DFT results

| compound | space group | theory | remark | surface energy σ [J/m2] |
|---|---|---|---|---|
| (201)-oriented La4N3F surface | Cmmm | DFT-r2SCAN | - | 0.74 |
| (011)-oriented TiZrC surface | Imma | DFT-r2SCAN | - | 2.33 |
| (013)-oriented GaMg6Ge2 surface | Immm | r²SCAN+rVV10 | - | 0.79 |
| (011)-oriented Al2GaP3 surface | Imm2 | DFT-r2SCAN | may be polar | 1.23 |